Calculated properties

1. bare C54-TiSi2(001), surface Ti atom (bonded to 7 Si, and to Cl of the adsorbate; 0.1 Å above the adsorbate-free surface's top heavy atom) beside reacted HCl (split into Cl (on Ti) and H (on Si and Ti)), coverage 0.64 per nm²: RPBE ΔSCF on r2SCAN+rVV10 geometries (remark: its lab check passed, but had no case like this; the thin slab distorts; the surface is metastable, as it has a lower form; includes a rearrangement of the slab; other products may be lower) Ti 2p3/2 binding energy shift relative to the substrate peak 0.63 eV
2. clean TiN(100), surface Ti atom (bonded to H and 5 N; 0.1 Å above the adsorbate-free surface's top heavy atom) beside reacted tBuCOOH (split into C5H9O2 (on Ti) and H (on Ti)), at a coverage of 0.86/nm²: r2SCAN ΔSCF on r2SCAN+rVV10 geometries (remark: its lab check passed, but had no case like this; other products may be lower) Ti 2p3/2 binding energy shift relative to the substrate peak 0.29 eV, initial-state contribution to the Ti 2p3/2 core-level shift relative to the substrate peak 0.22 eV, relaxation contribution to the Ti 2p3/2 chemical shift with respect to the substrate peak 0.07 eV